According to transition-state theory on r2SCAN+rVV10, the reaction O-Cr(acac)2* + H2O → O-Cr(OH)(acac)* + Hacac (co-reactant's ligand exchange; following O-H* + Cr(acac)3 → O-Cr(acac)2* + Hacac; the grafted Cr is bonded to one O and one OH of the surface) on hydroxylated α-cristobalite SiO₂(101) with 4.9 single silanols per nm² (periodic surface cell, 1.63 nm²) (remark: this method missed its lab check on barriers; a lower path may exist; the products lie above the transition state; the saddle may be that of another motion) has a log10 of the rate constant of crossing the barrier in s⁻¹ (from the adsorbed state, 300 °C) of 2.9 and a log10 of the rate constant of crossing the barrier in s⁻¹ (from the adsorbed state, 400 °C) of 4.3. At the transition-state theory on HSE06-D3(BJ)//r2SCAN+rVV10 level, the etch step (*Ge)2GeF2 + HF(g) + NH3(g) → (*Ge)GeF3 + *GeH + NH3(g) (HF breaking the Ge-Ge back bond, with NH3 as the proton's relay; once the site has reacted with 1 HF) on (2×1)-reconstructed Ge(100) surface with each dimer atom capped by a single H (supercell cross-section 1.28 nm²) (remark: r2SCAN+rVV10 missed its lab check on barriers) shows a log10 of the rate constant of crossing the barrier in s⁻¹ (from the adsorbed state, 25 °C) of -13.3, a log10 of the rate constant of crossing the barrier in s⁻¹ (from the adsorbed state, 250 °C) of -2.4 and a log10 of the rate constant of crossing the barrier in s⁻¹ (from the adsorbed state, 600 °C) of 3.5. According to transition-state theory on r2SCAN+rVV10, the reaction O-In(acac)2* + H2O → O-In(OH)(acac)* + Hacac (co-reactant's ligand exchange; following O-H* + In(acac)3 → O-In(acac)2* + Hacac; the grafted In is bonded to one O and two OH of the surface) on hydroxylated β-Ga2O3(010), with 5.8 terminal OH and 5.8 bridging OH per nm² (1.37 nm² cell) (remark: this method missed its lab check on barriers; a higher saddle may lie on the way; a lower path may exist; the barrier may be largely the molecule's release from another site; the reference surface relaxed to a lower form) has a log10 of the rate constant of crossing the barrier in s⁻¹ (from the adsorbed state, 400 °C) of 1.1. According to transition-state theory on rev-vdW-DF2//r2SCAN+rVV10, the reaction N-H* + SiH2Me2 → N-SiHMe2* + H2 (first ligand exchange) on β-Si3N4(0001) with 6.0 NH2 and 6.0 NH per nm² (1.50 nm² cell) (remark: r2SCAN+rVV10 missed its lab check on barriers) has a log10 of the rate constant of crossing the barrier in s⁻¹ (from the adsorbed state, 300 °C) of -0.1 and a log10 of the rate constant of crossing the barrier in s⁻¹ (from the adsorbed state, 400 °C) of 1.6.